First-principles data

[DFT-r2SCAN] CaAc₂H₈ in Immm: volume = 13 Å³/atom
[r2SCAN+SOC] Tl2OsO2F4 in C2/m: valence spin splitting = 0.00 meV, valence spin splitting coefficient α = 0.00 eV Å, conduction spin splitting = 0.00 meV, conduction spin splitting coefficient α = 0.00 eV Å
[DFT-HSE06] Sc₂V₃O₈ in P1̄: sizes of the largest moments within atomic spheres (V) = 1.50 μB
[DFT-HSE06] Cs₂CaAg₂(SCN)₆·2H₂O in P2₁/c: calculated least direct gap = 4.50 eV, calculated band gap with spin-orbit coupling = 4.44 eV
[r2SCAN+U+rVV10 shifted to the HSE06 gap] RaMnCl₅ in Cc: calculated onset above band gap = 0.08 eV, onset of direct absorption at 10 per μm = 2.92 eV, direct absorption at 589 nm = 0.00 per μm, efficiency of an ideal solar cell 0.5 μm thick by direct absorption = 11.4 %
[DFT-r2SCAN] Ti₂Rh₃Ga in P3̄m1: reflectance (450 nm) = 47 %, reflectance (550 nm) = 47 %, reflectance (633 nm) = 45 %, reflectance (650 nm) = 45 %
[r2SCAN+rVV10] RbPd₂Se₃ in R3̄m: field gradient Vzz (Rb) = -3.06 ×10²¹ V/m², field gradient's asymmetry (Rb) = 0.00, quadrupole coupling size (Rb) = 9.88 MHz, highest NQR line (Rb) = 4.94 MHz, field gradient Vzz (Se) = -7.65 ×10²¹ V/m², field gradient's asymmetry (Se) = 0.68
[r2SCAN+rVV10] TiCl₄ in P2₁/c: electron mass (along b) = 12 m_e, electron mass (at 4° from the normal to the bc plane) = 14 m_e, electron mass (at 4° from c) = 46 m_e
[DFT-r2SCAN] CaY3Rh4 in P4/mmm: mean interband ε2 from 800 to 2500 nm = 29
[DFT-r2SCAN] Mg₁₅Co in P6̄m2: states at the Fermi level = 0.35 per eV per atom
[DFT-r2SCAN] LaPd6Si4 in P-6m2 (remark: metallic, and in good metals electrons carry most of the heat): electronic thermal conductivity by Wiedemann Franz at 300 K = 23 W/(m K), bulk over shear modulus = 3.10, longitudinal sound speed = 5.26 km/s, transverse sound speed = 2.50 km/s, mean sound speed = 2.81 km/s, Debye temperature = 334 K, minimum lattice thermal conductivity = 0.91 W/(m K)
[r2SCAN+U] Li₂ZnMn₃O₈ in P2₁3: bulk modulus = 142 GPa
[DFT-r2SCAN] NpSiH in Cmcm: reflectance (450 nm) = 41 %, reflectance (550 nm) = 42 %, reflectance (633 nm) = 46 %, reflectance (650 nm) = 46 %
[DFT-r2SCAN] SrCaMnS₃ in Cmcm: electron mass (along a) = 0.51 m_e, electron mass (along b) = 0.81 m_e, electron mass (along c) = 0.94 m_e
[DFT-r2SCAN] TiTaNi₆ in P6̄m2: colour CIELAB (L*) = 83, colour CIELAB (a*) = -1, colour CIELAB (b*) = -1, colour CIELAB (C*) = 1
[r2SCAN+rVV10] K₆HgBr₈ in R3̄: electrons per atom (filled shells, K 3p) = 6.0, band centre from the valence band top (filled shells, K 3p) = -11.86 eV, electrons per atom (filled shells, Hg 5d) = 10, band centre from the valence band top (filled shells, Hg 5d) = -5.26 eV, electrons per atom (filled shells, Br 4p) = 5.7, band centre from the valence band top (filled shells, Br 4p) = -0.84 eV
[DFT-r2SCAN] KAlH₄ in I4₁/a: calculated band gap = 5.2 eV
[r2SCAN shifted to the HSE06 gap+SOC] Bi₂ScRhO₆ in P2₁/c: onset of direct absorption at 1 per μm = 2.97 eV, calculated onset above band gap = 0.40 eV, onset of direct absorption at 10 per μm = 3.14 eV, direct absorption at 589 nm = 0.00 per μm, efficiency of an ideal solar cell 0.5 μm thick by direct absorption = 4.3 %
[DFT-HSE06] Na₃La₅Cl₁₈ in P6̄: calculated least direct gap = 5.76 eV, calculated band gap with spin-orbit coupling = 5.68 eV
[DFT-r2SCAN] Pd₈Ge₂Bi in C2/m: calculated band gap with spin-orbit coupling = 0.00 eV
[DFT-r2SCAN] Ti₄WCo₃ in P4/mmm: formation energy = -0.3 eV/atom
[DFT-r2SCAN] Ta₄Rh₅Ir in P1̄: reflectance (450 nm) = 56 %, reflectance (550 nm) = 56 %, reflectance (633 nm) = 58 %, reflectance (650 nm) = 58 %
[DFT-r2SCAN] Zr₂B₃ in Cmcm: mean Bader charge (Zr) = 1.45 e, mean Bader charge (B) = -0.97 e
[DFT-r2SCAN] LaCu2Sn in Pmmn: quadrupole coupling size (Cu) = 28.2 MHz, highest NQR line (Cu) = 14.2 MHz, field gradient Vzz (Sn) = 2.53 ×10²¹ V/m², field gradient's asymmetry (Sn) = 0.34
[DFT-r2SCAN] Ni2Pd6Pt in C2/m: sizes of spin moments (with spin-orbit coupling, Ni) = 1.17 μB, sizes of spin moments (with spin-orbit coupling, Pd) = 0.25 μB, sizes of spin moments (with spin-orbit coupling, Pt) = 0.29 μB, net spin moment (with spin-orbit coupling) = 3.92 μB per formula unit
[DFT-r2SCAN] La₃Pd₄Cu₄ in Immm: interband ε2 (0.5 eV) = 60, interband ε2 (0.75 eV) = 48, interband ε2 (1 eV) = 35, interband ε2 (1.25 eV) = 23, interband ε2 (1.5 eV) = 21, interband ε2 (2 eV) = 17
[DFT-r2SCAN] LiAc₂HS₃ in Immm: energy above hull = 50 meV/atom, cohesive energy = 4.81 eV/atom, density = 6.17 g/cm³, formation energy with spin-orbit coupling = -1.971 eV/atom
[DFT-r2SCAN] MgPd₆Ga₅ in Cmmm: colour CIELAB (L*) = 76, colour CIELAB (a*) = 10, colour CIELAB (b*) = 16, colour CIELAB (C*) = 19
[r2SCAN+rVV10] FrFeSe₂ in C2/c: calculated least direct gap = 1.42 eV, calculated band gap with spin-orbit coupling = 1.15 eV
[DFT-r2SCAN] Y₅Cu₂Bi in I4/mcm: quadrupole coupling size (Bi) = 96.1 MHz, highest NQR line (Bi) = 16.0 MHz
[DFT-r2SCAN] PrTa₃O₉ in P2₁/m: bulk over shear modulus = 1.57, longitudinal sound speed = 5.74 km/s, transverse sound speed = 3.37 km/s, mean sound speed = 3.74 km/s, Debye temperature = 473 K, minimum lattice thermal conductivity = 1.3 W/(m K)
[DFT-r2SCAN] Ti₄CO in I4₁md: states at the Fermi level = 0.35 per eV per atom